DFT results

Within r2SCAN meta-GGA, the (001) face of AlTc$_2$ in I4/mmm is found to have an E$_{surf}$ of 2.8 J/m2.

Within r2SCAN meta-GGA, the (10-1) face of C$_5$Ta$_2$Ti$_4$ in C2/m is found to have an E$_{surf}$ of 2.1 J/m2.

The (001) face of Nb$_{13}$Ti$_3$ in Amm2 was studied in r2SCAN meta-GGA, where its E$_{surf}$ equals 2.1 J/m2.

Within r2SCAN meta-GGA, the (001) face of Ni$_9$O$_{13}$Zn$_2$ in C2/m is found to have an E$_{surf}$ of 1.1 J/m2.

The (10-11) face of Al$_3$Hf$_2$Ni in P6$_3$/mmc was studied in r2SCAN meta-GGA, where its E$_{surf}$ equals 2.0 J/m2.

The (104) face of Ni$_2$Si$_2$Tb in I4/mmm (non-spin-polarized) was studied in r2SCAN meta-GGA, where its E$_{surf}$ equals 1.7 J/m2.

Within r2SCAN meta-GGA, the (101) face of Au$_5$Sr$_7$ in C2/m is found to have an E$_{surf}$ of 0.5 J/m2.

Within r2SCAN+rVV10, the (10-11) face of Br$_6$Cu$_2$Mo in R-3 is found to have an E$_{surf}$ of 0.2 J/m2.

Within r2SCAN meta-GGA, the (104) face of Ta$_5$W$_3$ in P4/mmm is found to have an E$_{surf}$ of 2.9 J/m2.

The (114) face of Ca$_3$Ga$_3$Si$_2$ in Cmcm was studied in r2SCAN meta-GGA, where its E$_{surf}$ equals 0.7 J/m2.

The (001) face of Ag$_5$Ga in C2/m was studied in r2SCAN+rVV10, where its E$_{surf}$ equals 1.1 J/m2.

Within r2SCAN+rVV10, the (001) surface of PbS3 in P21/m is found to have an E$_{surf}$ of 0.2 J/m2.

Within r2SCAN meta-GGA, the (11-2) face of ordered Hf$_{0.75}$Zr$_{0.25}$O$_2$ in P-1 is found to have an E$_{surf}$ of 1.2 J/m2.

Within r2SCAN meta-GGA, the (113) face of AlCuNi$_6$ in P4/mmm is found to have an E$_{surf}$ of 2.2 J/m2.

Within r2SCAN meta-GGA, the (10-11) face of BiNSr$_3$ in P6$_3$/mmc (remark: may be polar) is found to have an E$_{surf}$ of 0.7 J/m2.

Within r2SCAN meta-GGA, the (100) face of Ba$_2$BiGa$_{11}$O$_{20}$ in Cm is found to have an E$_{surf}$ of 1.2 J/m2.